Computed values

| Crystal | Symmetry | Method | Remark | Ba2InTe4–Ba2InSe4 mixing energy (P21/m endmembers as reference) [meV per atom] |
|---|---|---|---|---|
| Ba4In2Se3Te5 | No. 1 | PET-OMAD-S (machine-learned potential) | doubtful: the cell and its end members may not have kept one structure | 17.20 |